{"compound": "Cs₂VCl₆", "space_group": "Fm-3m", "system": "gap: own, wavelength: 193, period: 100, width: 30, height: 150", "method": "Meep, on r2SCAN", "wire-grid polarisation extinction ratio for 193 nm light [dB]": 7.4, "WGP transmittance at 193 nm [%]": 33}